Computed values

compound  case  functional  remark  result
reaction Al(CH3CH(CH2)CH3)(hfac)* → Al(hfac)* + CH3CH(CH2)CH3* on Al/Cu-terminated θ-CuAl2(101)  hfac: hexafluoroacetylacetonate  harmonic transition-state theory on r2SCAN+rVV10//rev-vdW-DF2  the same calculation in rev-vdW-DF2 missed its lab check on barriers  log10 of the rate constant of the forward reaction in s⁻¹ at 200 °C 4.9; log10 of the rate constant of the forward reaction in s⁻¹ at 300 °C 6.3; log10 of the rate constant of the forward reaction in s⁻¹ at 400 °C 7.3; log10 of the backward rate constant in site⁻¹ s⁻¹ at 300 °C and unit coverages 9.0
MoO<sub>2</sub>Cl<sub>2</sub>(ads) → MoO<sub>2</sub>Cl(ads) + Cl(ads) on Mo(321) at an Al precoverage of 5.4 nm⁻²  1.11 nm² cell  harmonic transition-state theory on optB88-vdW//rev-vdW-DF2  the same calculation in rev-vdW-DF2 missed its lab check on clean surfaces' barriers; it may split as it lands; may be too fast, as any rise to the separated fragments isn't counted  log10 of the rate constant of the forward reaction in s⁻¹ at 200 °C 7.5; log10 of the rate constant of the forward reaction in s⁻¹ at 300 °C 8.5; log10 of the rate constant of the forward reaction in s⁻¹ at 400 °C 9.2
Ni(PF<sub>3</sub>)<sub>4</sub>* → Ni(PF<sub>3</sub>)<sub>3</sub>* + PF<sub>3</sub>* on the (110) face of NiAl, Al/Ni-terminated, with 1.8 CH<sub>3</sub>CH(CH<sub>2</sub>)CH<sub>3</sub> nm⁻² preadsorbed  1.64 nm² cell  harmonic transition-state theory on optB88-vdW//rev-vdW-DF2  the same calculation in rev-vdW-DF2 missed its lab check on clean surfaces' barriers; only an estimate, as no saddle converged; may be too fast, as any rise to the separated fragments isn't counted  log10 of the rate constant of the forward reaction in s⁻¹ at 200 °C -0.9; log10 of the rate constant of the forward reaction in s⁻¹ at 300 °C 1.5; log10 of the rate constant of the forward reaction in s⁻¹ at 400 °C 3.3; log10 of the probability of reaction per impinging gas molecule at 300 °C, provided the layer does not block it -7.9
NH<sub>3</sub>* → NH<sub>2</sub>* + H* on acac-precovered Rh(211) (1.7 acac/nm²)  1.78 nm² cell, acac: acetylacetonate  harmonic transition-state theory on r2SCAN+rVV10//rev-vdW-DF2  the same calculation in rev-vdW-DF2 missed its lab check on clean surfaces' barriers; the slab's lower magnetic state isn't used  log10 of the rate constant of the forward reaction in s⁻¹ at 200 °C 2.7; log10 of the rate constant of the forward reaction in s⁻¹ at 300 °C 4.5; log10 of the rate constant of the forward reaction in s⁻¹ at 400 °C 5.8; log10 of the backward rate constant in site⁻¹ s⁻¹ at 300 °C and unit coverages 1.6
reaction Ir(EtCp)(cod)* → Ir(cod)* + (EtCp)* on Ir(211)  cod: 1,5-cyclooctadiene  harmonic transition-state theory on RPBE//rev-vdW-DF2  an adsorbate's ring lies on the surface, and has nearly left its metal  log10 of the rate constant of the forward reaction in s⁻¹ at 200 °C 12.1; log10 of the rate constant of the forward reaction in s⁻¹ at 300 °C 12.4; log10 of the rate constant of the forward reaction in s⁻¹ at 400 °C 12.7
reaction Ru(CH3)(Cp)* → Ru(Cp)* + CH3* on Ru(0001)  -  harmonic transition-state theory on r2SCAN+rVV10//rev-vdW-DF2  the same calculation in rev-vdW-DF2 missed its lab check on barriers; an adsorbate's ring lies on the surface, and has nearly left its metal; the barrier may be far too high, as the top wasn't joined to the reactant; no saddle, as the path falls straight to the products  log10 of the rate constant of the forward reaction in s⁻¹ at 200 °C 8.1; log10 of the rate constant of the forward reaction in s⁻¹ at 300 °C 8.8; log10 of the rate constant of the forward reaction in s⁻¹ at 400 °C 9.3
the reaction NH2N* → NHN* + H* on Pt(111)  -  harmonic transition-state theory on RPBE//rev-vdW-DF2  -  log10 of the rate constant of the forward reaction in s⁻¹ at 200 °C 7.6; log10 of the rate constant of the forward reaction in s⁻¹ at 300 °C 8.6; log10 of the rate constant of the forward reaction in s⁻¹ at 400 °C 9.3; log10 of the backward rate constant in site⁻¹ s⁻¹ at 300 °C and unit coverages 7.7
the reaction Al(dmap)I* → AlI* + dmap* on Al/Cu-terminated η2-CuAl(001) (axes b < c < a)  dmap: 1-dimethylamino-2-propoxide  harmonic transition-state theory on RPBE//rev-vdW-DF2  DFT didn't follow the whole path  log10 of the rate constant of the forward reaction in s⁻¹ at 200 °C 1.9; log10 of the rate constant of the forward reaction in s⁻¹ at 300 °C 3.8; log10 of the rate constant of the forward reaction in s⁻¹ at 400 °C 5.2; log10 of the backward rate constant in site⁻¹ s⁻¹ at 300 °C and unit coverages 8.1
Ni(TMEDA)Cl<sub>2</sub>* + Al(C<sub>2</sub>H<sub>5</sub>)<sub>2</sub>* → Ni(TMEDA)Cl* + Al(C<sub>2</sub>H<sub>5</sub>)<sub>2</sub>Cl* on Al-terminated Ni<sub>2</sub>Al<sub>3</sub>(10-11)  tmeda: tetramethylethylenediamine  harmonic transition-state theory on RPBE//rev-vdW-DF2  -  log10 of the forward rate constant in site⁻¹ s⁻¹ at 200 °C and unit coverages 2.6; log10 of the forward rate constant in site⁻¹ s⁻¹ at 300 °C and unit coverages 4.2; log10 of the forward rate constant in site⁻¹ s⁻¹ at 400 °C and unit coverages 5.4; log10 of the backward rate constant in site⁻¹ s⁻¹ at 300 °C and unit coverages -2.1
elementary reaction MoOCl<sub>4</sub>* → MoOCl<sub>3</sub>* + Cl* on Si-terminated MoSi<sub>2</sub>(112) (tetragonal phase) at a preadsorbed Si coverage of 16.9 nm⁻²  1.24 nm² cell  harmonic transition-state theory on r2SCAN+rVV10//rev-vdW-DF2  the same calculation in rev-vdW-DF2 missed its lab check on clean surfaces' barriers; the surface itself rearranges; the layer rearranges into a lower form than its reference; the layer has a lower arrangement that the search missed; the barrier may be too high, as the path starts above the reactants' lowest state; the saddle has no imaginary mode on a rigid slab; counts from the reactant's rearranged layer; the saddle is mainly another motion than the bond's breaking; may be too fast, as any rise to the separated fragments isn't counted  log10 of the rate constant of the forward reaction in s⁻¹ at 200 °C 6.9; log10 of the rate constant of the forward reaction in s⁻¹ at 300 °C 8.1; log10 of the rate constant of the forward reaction in s⁻¹ at 400 °C 9.0
reaction Ru(C6H6)(chd)* → Ru(C6H6)* + chd* on Al-terminated RuAl(100) precovered with 4.3 C2H5 per nm²  1.61 nm² cell, chd: 1,3-cyclohexadiene  harmonic transition-state theory on RPBE//rev-vdW-DF2  only an estimate, as no saddle converged; may be too fast, as any rise to the separated fragments isn't counted; the reactant is unbound in this method, so this means little  log10 of the rate constant of the forward reaction in s⁻¹ at 200 °C -62.2; log10 of the rate constant of the forward reaction in s⁻¹ at 300 °C -49.4; log10 of the rate constant of the forward reaction in s⁻¹ at 400 °C -40.5
dissociation of adsorbed MoOBr<sub>2</sub> into MoOBr* and Br* on Si-terminated Mo<sub>5</sub>Si<sub>3</sub>(110)  -  harmonic transition-state theory on RPBE//rev-vdW-DF2  -  log10 of the rate constant of the forward reaction in s⁻¹ at 200 °C 5.7; log10 of the rate constant of the forward reaction in s⁻¹ at 300 °C 7.1; log10 of the rate constant of the forward reaction in s⁻¹ at 400 °C 8.0; log10 of the backward rate constant in site⁻¹ s⁻¹ at 300 °C and unit coverages 5.1
WOCl<sub>4</sub>* dissociation to WCl<sub>4</sub>* + O* over O-precovered (12.1 nm⁻²), Si-terminated tetragonal WSi<sub>2</sub>(112)  1.24 nm² cell  harmonic transition-state theory on rev-vdW-DF2  this method missed its lab check on clean surfaces' barriers; the surface itself rearranges; it may split as it lands; the barrier may be far too high, as the path may not begin at the reactant's lowest pose; the layer rearranges into a higher form than its reference, and a lower one may exist; may include a further rebuilding of the surface; may be too fast, as any rise to the separated fragments isn't counted  log10 of the rate constant of the forward reaction in s⁻¹ at 200 °C -11.7; log10 of the rate constant of the forward reaction in s⁻¹ at 300 °C -7.7; log10 of the rate constant of the forward reaction in s⁻¹ at 400 °C -4.9
the reaction Si3H8* → SiH3SiHSiH3* + H* on Si-terminated CoSi2(111) precovered with 3.4 acac per nm²  1.49 nm² cell, acac: acetylacetonate  harmonic transition-state theory on RPBE//rev-vdW-DF2  the layer has a lower arrangement that the search missed; the barrier may be too high, as the path starts above the reactants' lowest state; the surface itself rearranges; the layer rearranges into a higher form than its reference, and a lower one may exist; the barrier may be too low, as DFT didn't follow the whole path; the reactant is unbound in this method, so this means little  log10 of the rate constant of the forward reaction in s⁻¹ at 200 °C -12.3; log10 of the rate constant of the forward reaction in s⁻¹ at 300 °C -8.2; log10 of the rate constant of the forward reaction in s⁻¹ at 400 °C -5.3
reaction Ni(CO)* → Ni* + CO* on Si-terminated NiSi2(111) precovered with 15.6 Ni per nm²  1.15 nm² cell  harmonic transition-state theory on r2SCAN+rVV10//rev-vdW-DF2  the same calculation in rev-vdW-DF2 missed its lab check on clean surfaces' barriers  log10 of the rate constant of the forward reaction in s⁻¹ at 200 °C 3.4; log10 of the rate constant of the forward reaction in s⁻¹ at 300 °C 4.9; log10 of the rate constant of the forward reaction in s⁻¹ at 400 °C 5.9; log10 of the backward rate constant in site⁻¹ s⁻¹ at 300 °C and unit coverages 7.3
reaction HiPr-amd* → iPr-amd* + H* on Ni/Si-terminated NiSi(010) (axes b < a < c)  HiPr-amd: N,N'-diisopropylacetamidine, iPr-amd: N,N'-diisopropylacetamidinate  harmonic transition-state theory on rev-vdW-DF2  this method missed its lab check on barriers  log10 of the rate constant of the forward reaction in s⁻¹ at 200 °C 3.9; log10 of the rate constant of the forward reaction in s⁻¹ at 300 °C 5.5; log10 of the rate constant of the forward reaction in s⁻¹ at 400 °C 6.6; log10 of the backward rate constant in site⁻¹ s⁻¹ at 300 °C and unit coverages 0.7; log10 of the reactive sticking coefficient at 300 °C 0.0
reaction AlH3(N(CH3)3)* → AlH3* + N(CH3)3* on Al/Sc-terminated Al3Sc(111) precovered with 2.5 Me-amd per nm²  2.03 nm² cell, Me-amd: N,N'-dimethylacetamidinate  harmonic transition-state theory on r2SCAN+rVV10//rev-vdW-DF2  the same calculation in rev-vdW-DF2 missed its lab check on clean surfaces' barriers; the layer rearranges into a higher form than its reference, and a lower one may exist; it may split as it lands; only an estimate, as no saddle converged; may be too fast, as any rise to the separated fragments isn't counted  log10 of the rate constant of the forward reaction in s⁻¹ at 200 °C 8.4; log10 of the rate constant of the forward reaction in s⁻¹ at 300 °C 9.4; log10 of the rate constant of the forward reaction in s⁻¹ at 400 °C 10.1
splitting of surface-bound AlCl3 into surface-bound AlCl2 and Cl on the Al/Ir-terminated (110) face of IrAl already carrying 2.9 CH2CHCH2 adsorbates per square nanometer  slab area 1.02 × 10⁻¹⁴ cm² per cell  harmonic transition-state theory on r2SCAN+rVV10//rev-vdW-DF2  the same calculation in rev-vdW-DF2 missed its lab check on clean surfaces' barriers; the saddle has no imaginary mode on a rigid slab; may be too fast, as any rise to the separated fragments isn't counted  log10 of the rate constant of the forward reaction in s⁻¹ at 200 °C 6.4; log10 of the rate constant of the forward reaction in s⁻¹ at 300 °C 7.4; log10 of the rate constant of the forward reaction in s⁻¹ at 400 °C 8.2; log10 of the probability of reaction per impinging gas molecule at 300 °C, provided the layer does not block it 0.0
CH<sub>3</sub>C(CH<sub>2</sub>)(CH<sub>3</sub>)N* → CH<sub>3</sub>C(CH<sub>2</sub>)CH<sub>3</sub>* + N* on Si-terminated Mo<sub>3</sub>Si(110) with 14.8 N nm⁻² preadsorbed  1.35 nm² cell  harmonic transition-state theory on RPBE//rev-vdW-DF2  the surface itself rearranges; the layer rearranges into a lower form than its reference; the layer has a lower arrangement that the search missed; counts from the reactant's rearranged layer; the top may be too high, as its layer is in a higher form than the reactant's; may include a further rebuilding of the surface; no saddle, and the path may rise further  log10 of the rate constant of the forward reaction in s⁻¹ at 200 °C -1.5; log10 of the rate constant of the forward reaction in s⁻¹ at 300 °C 1.2; log10 of the rate constant of the forward reaction in s⁻¹ at 400 °C 3.1; log10 of the backward rate constant in site⁻¹ s⁻¹ at 300 °C and unit coverages 10.3
reaction Hf(CH3)Cp2* → Hf(CH3)(Cp)* + (Cp)* on Hf/N-terminated HfN(100)  -  harmonic transition-state theory on r2SCAN+rVV10//rev-vdW-DF2  the same calculation in rev-vdW-DF2 missed its lab check on barriers  log10 of the rate constant of the forward reaction in s⁻¹ at 200 °C 3.1; log10 of the rate constant of the forward reaction in s⁻¹ at 300 °C 4.9; log10 of the rate constant of the forward reaction in s⁻¹ at 400 °C 6.3; log10 of the backward rate constant in site⁻¹ s⁻¹ at 300 °C and unit coverages -5.0
splitting of adsorbed CHOH into adsorbed HCO and one hydrogen adatom on the nitrogen-terminated (10-11) plane of epsilon-phase TaN  -  harmonic transition-state theory on r2SCAN+rVV10//rev-vdW-DF2  the same calculation in rev-vdW-DF2 missed its lab check on barriers  log10 of the rate constant of the forward reaction in s⁻¹ at 200 °C 9.1; log10 of the rate constant of the forward reaction in s⁻¹ at 300 °C 9.7; log10 of the rate constant of the forward reaction in s⁻¹ at 400 °C 10.2; log10 of the backward rate constant in site⁻¹ s⁻¹ at 300 °C and unit coverages -9.4
the reaction Zr(N(CH3)2)* + H* → Zr* + HN(CH3)2* on Al-terminated D023-ZrAl3(110)  -  harmonic transition-state theory on RPBE//rev-vdW-DF2  -  log10 of the forward rate constant in site⁻¹ s⁻¹ at 200 °C and unit coverages -14.9; log10 of the forward rate constant in site⁻¹ s⁻¹ at 300 °C and unit coverages -10.2; log10 of the forward rate constant in site⁻¹ s⁻¹ at 400 °C and unit coverages -6.9; log10 of the backward rate constant in site⁻¹ s⁻¹ at 300 °C and unit coverages -1.5
reaction SiCl* → Cl* + Si* on Ni-terminated δ-Ni2Si(100) (axes b < a < c) precovered with 3.8 SiCl per nm²  1.05 nm² cell  harmonic transition-state theory on RPBE//rev-vdW-DF2  -  log10 of the rate constant of the forward reaction in s⁻¹ at 200 °C 4.8; log10 of the rate constant of the forward reaction in s⁻¹ at 300 °C 6.2; log10 of the rate constant of the forward reaction in s⁻¹ at 400 °C 7.2; log10 of the backward rate constant in site⁻¹ s⁻¹ at 300 °C and unit coverages 7.0